Cu$_{8}$CaBaAs$_{4}$ (space group C2/m), cell parameters taken from BaCaCu$_{8}$P$_{4}$ by r²SCAN -> average nearest-neighbor distance ⟨d$_{NN}$⟩ 2.492 Å, As-site bond length averaged over the 4 nearest neighbours 2.376 Å
C$_{14}$H$_{14}$N$_{4}$O$_{6}$ (space group P-1), under uniaxial strain of +3% in the [100] direction, other dimensions fixed by r2SCAN+D3(BJ) -> average nearest-neighbor distance ⟨d$_{NN}$⟩ 1.135 Å, minimum first-shell distance around O 1.239 Å, longest O bond length in the first coordination shell 1.269 Å
Ag$_{5}$ScAs (space group P4/mmm), (001)-plane biaxial strain: +2%, cell clamped out of plane by r²SCAN -> average nearest-neighbor distance ⟨d$_{NN}$⟩ 2.814 Å, minimum first-shell distance around Sc 2.966 Å, longest Sc bond length in the first coordination shell 3.086 Å
ZrSPo (space group Pnma), +3% uniaxial strain along [100], other dimensions held by r2SCAN+D3(BJ) -> average nearest-neighbor distance ⟨d$_{NN}$⟩ 2.703 Å, minimum first-shell distance around Zr 2.544 Å, longest Zr bond length in the first coordination shell 2.564 Å
VZr$_{2}$S$_{4}$Te$_{2}$ (space group Cm), [010]–[001] shear strain: +3% by r2SCAN+D3(BJ) -> average nearest-neighbor distance ⟨d$_{NN}$⟩ 2.542 Å, minimum first-shell distance around S 2.363 Å, longest S bond length in the first coordination shell 2.570 Å
NbTi2O6 (space group P312) by r²SCAN (remark: doubtful: the cells may be in different spin or electronic states, so their differences needn't come from the stated change) -> average nearest-neighbor distance ⟨d$_{NN}$⟩ 1.994 Å, a 5.035 Å, lattice parameter c 4.397 Å
Pt$_{8}$Rh (space group I4/mmm), under uniaxial strain of +1.5% in the [001] direction, other dimensions fixed by r²SCAN -> average nearest-neighbor distance ⟨d$_{NN}$⟩ 2.758 Å, minimum first-shell distance around Pt 2.753 Å, longest Pt bond length in the first coordination shell 2.820 Å
TaWTe$_{4}$ (space group Cmm2), cell parameters taken from WTiTe$_{4}$ by r2SCAN+rVV10 -> average nearest-neighbor distance ⟨d$_{NN}$⟩ 2.743 Å, Ta-site bond length averaged over the 6 nearest neighbours 2.787 Å